Computed values

r2SCAN predicts that an In atom (bonded to 5 O; 3.88 Å from the defect) at an O vacancy holding one H (charge +1; as H on metal; the missing O was bonded to 2 In and 1 Zn; nearest metals In at 2.0 Å, In at 2.2 Å, Zn at 2.6 Å, Ga at 3.4 Å and Ga at 3.6 Å) in glassy InGaZnO4 (remark: not checked against measurements; a learned potential made the glass; includes a lasting rearrangement of the glass; without the cell's charged background, about 0.2 eV higher per unit of positive charge; with the core hole its sign may differ) has an initial-state In 1s binding-energy shift (relative to its element's mean in the defect-free film) of 0.04 eV and an initial-state In 1s binding-energy shift (relative to the same atom without the defect) of -0.04 eV.